Simulation summary

We ran DFT (r2SCAN) on the (Al_Zn–Cu_Zn) defect complex in ZnO (charge 0, C1 symmetry, local vibrational mode: the 2nd highest of 7, mainly a stretch of O-Al) (remark: the structure may be metastable in r2SCAN) and found that its share of the mode's kinetic energy (on an O 1.79 Å from the defect's Al) is 0.41, its share of the mode's kinetic energy (on the defect's Al) is 0.38, its share of the mode's kinetic energy (on an O 1.80 Å from the defect's Al, the higher in share of 2 such) is 0.10, its share of the mode's kinetic energy (on an O 1.80 Å from the defect's Al, the lower in share of 2 such) is 0.04 and its angle of the motion from the c axis (for the defect's Al) is 66 degrees. We ran ωB97M-V//ωB97X-D3(BJ) on the gas-phase dissociative electron attachment e⁻ + AsMe2(OSiMe3) → AsMe2 + OSiMe3⁻ (remark: not checked against measurements) and found that its thermochemical threshold energy at 0 K is 0.84 eV. We ran rev-vdW-DF2//r2SCAN+rVV10 on the etch step (*O)Si(OH)3 + H2O(g) → *OH + Si(OH)4(g) (H2O breaking the last Si-O back bond; once the site has reacted with 2 H2O) on amorphous Si2N2O terminated with 1.7 NH2, 3.4 OH and 3.4 NH groups per nm² (at the Si that starts bonded to O at 1.62, O at 1.62, O at 1.63 and O at 1.63 Å, whose 1.62 Å bond breaks, 1.18 nm² cell) (remark: not checked against measurements; one patch of a glass that a learned potential made; one site of one small amorphous model; the surface is metastable, as it has a lower form) and found that its adsorption energy before reaction (negative if bound) is -0.54 eV. We ran DFT (r2SCAN) on an O atom (bonded to 4 Zn; 3.18 Å from the defect) at interstitial H (charge +1; as a hydroxyl; nearest metals Zn at 2.3 Å, Zn at 2.4 Å, Ga at 2.5 Å, Zn at 2.5 Å and Zn at 2.5 Å) in amorphous gallium zinc oxide with an atomic Ga:Zn ratio of 1:2 (remark: such values missed their lab check; a learned potential made the glass) and found that its quadrupole coupling C_Q of ¹⁷O is -2.33 MHz and its field-gradient asymmetry η is 0.55. When the band of the C-C stretch of CH bonded to two C, Pt and Ru (mixed with the bend of CH bonded to two C, Pt and Ru; C-C stretch of C bonded to three C and Pt; the higher in wavenumber of 2 such; one mode per cell) at the reacting site after the step Pt(MeCp)Me3 → C9H15Pt* + H* (Pt(MeCp)Me3 dissociates at a C-H bond of the ring's methyl) on uncovered (0001) face of ruthenium (1.0 nm² cell) is calculated with rev-vdW-DF2 (remark: not checked against measurements; the product may have lower forms), the infrared intensity (per cell, field normal to the surface) is 2.3 km/mol. When Be on Al's site next to Hf on Al's site in wurtzite AlN (P63mc) (charge -1, spin 1/2, about C1 symmetry, nucleus: Al with 4 N at 1.87 to 1.92 Å, 2.97 Å from the atom with the most spin) is calculated with r2SCAN on HSE06 geometries (remark: the isotropic part lacks core polarization), the isotropic ²⁷Al hyperfine coupling a is 4.30 MHz and the axial ²⁷Al hyperfine coupling b (A∥ = a + 2b) is 6.13 MHz. We ran optB88-vdW on rev-vdW-DF2 geometries on an ordered monolayer of the phosphonic acid C6H7O3P (R-PO(OH)2 → RPO3H* + ½ H2, R = phenyl) on adsorbate-free ZrN(100) (4.77 molecules per nm², 2 per cell) (remark: this kind of calculation missed its lab check; such changes were mostly too negative; noisy by about 0.05 eV) and found that its change in work function on coating is 0.02 eV. We ran RPBE on Si_ad on Si-terminated C11b WSi2(112) (top atoms shifted to the lowest form found in the cut's own cell) (remark: not checked against measurements; this form of the face wouldn't be stable in equilibrium; may not be converged with the cell's size) and found that its effective formation energy (against the bulk, stoichiometric crystal at 300 °C) is 0.01 eV. We ran HSE06 on r2SCAN geometries on Na on Cd's site at the Cd core of the Frank partial of interstitial type in CdTe (#216) (Burgers vector 1/3⟨111⟩, line along ⟨110⟩, fault plane (111), lowest core structure found, one defect per 18.5 Å of line) (remark: the same calculation in r2SCAN missed its lab check in Si; the core shifts or is rebuilt, so it depends on the defects' spacing; includes the potential of a charged line, which depends on the cell) and found that its binding energy to the dislocation (positive if they attract, Fermi level 65% of the way up the gap, charge +1 at the core and -1 in the bulk) is 1.28 eV and its binding energy to the dislocation (positive if they attract, charge -1) is 0.81 eV. When the reaction N-H* + BEt3 → N-BEt2* + C2H6 (first ligand exchange) on β-Si3N4(0001) with 6.0 NH2 and 6.0 NH per nm² (1.50 nm² cell) is calculated with r2SCAN+rVV10 (remark: this method missed its lab check on barriers), the activation barrier (from the adsorbed state) is 1.56 eV, the transition-state energy (relative to the separated reactants) is 0.60 eV, the reverse barrier (from the adsorbed products) is 2.30 eV and the overall barrier (largest rise from any state to a later one, desorption included) is 1.56 eV. When the aqueous oxidation of the Si-Sb bond of Si(OH)3-SbH2 (a cluster model of antimony-doped silicon) by HO2⁻ (3 further explicit waters, etchant at 1 mol/L, multistep oxidation) is calculated with ωB97M-V/C-PCM//B3LYP-D4 (remark: this method missed its lab check; the change with temperature is unreliable), the log10 of the Eyring rate per bond in s⁻¹ (80 °C, 1 mol/L of etchant) is 7.5. When the reaction Si2H6* → 2 SiH3* on Ru/Si-terminated CsCl-type RuSi(110) precovered with 7.2 Cl per nm² (0.97 nm² cell) is calculated with rev-vdW-DF2 (remark: this method missed its lab check on clean surfaces' barriers; the surface itself rearranges; the layer rearranges into a higher form than its reference, and a lower one may exist), the activation barrier from the adsorbed reactant is 0.69 eV, the reverse activation barrier from the separately adsorbed products is 0.62 eV and the energy of the transition state less that on the clean surface, both relative to the gas is 0.78 eV.